First-principles data

trigonal Sr2GeMnO6 (space group P-3m1, trigonal), under 4.5 GPa; DFT-PBE (remark: not the ground state); magnetic moment per atom 0.30 μ_B/atom
tetragonal La2RuCuSb4 (space group P-4m2, tetragonal), +0.5% isotropic strain within the (100) plane; DFT-PBE; electronic density of states near the Fermi level (within about 0.2 eV) 0.741 states/eV per atom; spin polarization near the Fermi level 1.40 %; maximum local spin moment 0.221 μB; E_strained − E_unstrained 0.370 meV atom⁻¹; average in-plane normal stress (+ tensile, − compressive) 0.467 GPa
hexagonal tungsten trisulfide (space group P6/mmm, hexagonal); RPBE; electronic density of states near the Fermi level (within about 0.4 eV) 0.509 states/eV per atom
L12 ScGa3; DFT (r2SCAN); electronic density of states near the Fermi level (within about 0.2 eV) 0.397 states/eV per atom; mean Fermi velocity ⟨v_F⟩ 7.135 10⁵ m/s; modulus of rigidity (Hill average) 42.02 GPa; Young's modulus E in the Hill approximation 107.6 GPa; stiffness matrix element C11 146.2 GPa; stiffness matrix element C12 49.67 GPa
Co3NiSi8 (space group Cmmm); PW91; electronic density of states near the Fermi level (within about 0.4 eV) 0.270 states/eV per atom
monoclinic Cd2Zn2Se3Te (space group Cm, monoclinic), -4.5% biaxial strain parallel to (001), zero out-of-plane strain; DFT (r2SCAN); average distance from each atom to its closest neighbor 2.474 Å; shortest Zn nearest-neighbour distance 2.412 Å; longest Zn bond length in the first coordination shell 2.542 Å
tetragonal Tl2LiInCl6 (space group P4/mmm, tetragonal); PET-OMat-S (machine-learned potential); compression modulus 20 GPa
LaScNb2O8 (space group I-4), +3% uniaxial strain along [001]; MACE-MPA-0 (machine-learned potential); E_strained − E_unstrained 3.677 meV atom⁻¹; longitudinal stress in uniaxial tension (+) or compression (−) 2.999 GPa
LaPdFeGe2 (space group F222); DFT-PBEsol; formation energy -0.67 eV/atom
GeSi5N8 (space group I-4), +1.5% uniaxial strain along [110], other dimensions held; GFN1-xTB (tight binding); CBM effective mass 0.91 m_0
FeCoPd (space group Imm2); DFT-PBEsol; formation energy 0.07 eV/atom
Pt2CuIn (space group P4/mmm); DFT-PBEsol; electronic density of states near the Fermi level (within about 0.2 eV) 0.256 states/eV per atom; mean Fermi velocity ⟨v_F⟩ 6.115 10⁵ m/s; modulus of rigidity (Hill average) 70.59 GPa; Young's modulus E in the Hill approximation 189.3 GPa; stiffness matrix element C11 265.5 GPa; stiffness matrix element C12 161.6 GPa
orthorhombic zinc telluride (space group Cmcm, orthorhombic); DFT-PBEsol; mass density 7.002 g/cc; average distance from each atom to its closest neighbor 2.837 Å; unit-cell parameter a 3.994 Å; unit cell dimension b 6.949 Å; lattice constant c 6.596 Å; ⟨d⟩ from the Zn site to its 8 NNs 2.954 Å [observed: ZnTe (zincblende, F-43m): density 5.72 g/cm³ (300 K)]
orthorhombic Ge7Si (space group Pmm2, orthorhombic); DFT-PBEsol (remark: without LO-TO splitting); maximum zone-center phonon frequency (no LO-TO splitting) 389 1/cm
GeZrO3 (space group I4/m), at 0.5 GPa; rev-vdW-DF2; mean atomic volume 15.6 Å³ per atom
TlAu3S2 (space group C2/m), on the lattice of KAu3S2; DFT (r2SCAN); average distance from each atom to its closest neighbor 2.466 Å; ⟨d⟩ from the Tl site to its 9 NNs 3.367 Å
orthorhombic Fe2OF3 (space group Cmcm, orthorhombic), +1% isotropic strain within the (001) plane; DFT-PBE (remark: not the ground state); maximum local spin moment 3.951 μB; E_strained − E_unstrained 0.793 meV atom⁻¹; average in-plane normal stress (+ tensile, − compressive) 1.418 GPa
K2PtC2 (space group P-3m1); DFT-PBE; mean atomic volume 24.6 Å³ per atom
trigonal GaB3As2Sb2 (space group P3m1, trigonal), [0001] axis strained by +1.6%, remaining dimensions unchanged; DFT-PBEsol; electronic density of states near the Fermi level (within about 0.2 eV) 0.058 states/eV per atom; E_strained − E_unstrained 3.499 meV atom⁻¹; longitudinal stress in uniaxial tension (+) or compression (−) 3.866 GPa
Sr2CaGa3Si3H3 (space group R3); PET-OMat-S+D3(BJ) (machine-learned potential) (remark: without LO-TO splitting); maximum zone-center phonon frequency (no LO-TO splitting) 1139 1/cm
rhombohedral MgNiO2 (space group R-3m, rhombohedral); rigid-ion Morse (force field) (remark: without LO-TO splitting); maximum zone-center phonon frequency (no LO-TO splitting) 706 1/cm
MgSO (space group R3m), +0.8% biaxial strain in the (0001) plane; DFT-PBEsol; perpendicular strain ε_⊥ along the (0001) normal -0.318 %
rhombohedral Zn2SnSiO6 (space group R3, rhombohedral); r²SCAN+D3(BJ); mean atomic volume 10.0 Å³ per atom
HfZrS4, sheet, +6% biaxial strain in its plane; DFT-PBEsol (remark: doubtful: the result may have an error that comes from the set-up or the analysis); CBM effective mass 0.59 m_0
tetragonal zirconium titanate (space group I-4m2, tetragonal), uniaxially strained by -1.5% along [001]; CHGNet 0.3.0 (machine-learned potential); mean atomic volume 13.2 Å³ per atom
C (space group R-3); DFT-PBE; calculated band-gap energy 3.39 eV [observed: C (diamond, Fd-3m): band gap 5.3 eV (300 K)]
monoclinic ZrVMoSi6 (space group P2, monoclinic), +0.8% isotropic strain within the (001) plane; DFT-PBEsol; longest Mo bond length in the first coordination shell 2.776 Å; perpendicular strain ε_⊥ along the (001) normal -0.385 %
trigonal GaInAlN3 (space group P3m1, trigonal); AM05; CBM effective mass 0.28 m_0
KVTe2 (space group R3m); SevenNet-0 (machine-learned potential); lowest q = 0 optical phonon frequency ν_opt (minus sign if imaginary) 72.05 1/cm
monoclinic Sn4SSeTe2 (space group Pm, monoclinic); rev-vdW-DF2 (remark: doubtful: the gap is so narrow that the bands may be inverted); CBM effective mass 0.10 m_0
tetragonal Sr2TiZrO6 (space group P4/mmm, tetragonal); DFT-PBEsol; formation energy -3.30 eV/atom
trigonal Cu2ZnSiO4 (space group P-3m1, trigonal); SevenNet-l3i5 (machine-learned potential) (remark: without LO-TO splitting); maximum zone-center phonon frequency (no LO-TO splitting) 743 1/cm